DFT results

With PBEsol ΔSCF on HSE06 geometries, we obtain for a Zr atom (bonded to 2 H at 1.89 to 1.91 Å and 6 O at 2.06 to 2.42 Å; bonded to the added H; 1.5 Å into the orthorhombic Hf0.5Zr0.5O2 from the interface) at an O vacancy with added 2 H (charge 0; 0.9 Å into the orthorhombic Hf0.5Zr0.5O2 from the interface) in a stack of orthorhombic Hf0.5Zr0.5O2(100) on amorphous SiO2 (remark: atoms' shifts narrowly missed their lab check; one small model of the interface; the alloy is an ordered stand-in) a Zr 3d CLS vs. the same atom with the defect absent of -0.19 eV, an initial-state part of the defect-induced Zr 3d BE shift (same atom, with vs. without the defect) of 0.10 eV and a Zr 3d ΔBE, final-state part (with defect minus without, same atom) of -0.29 eV.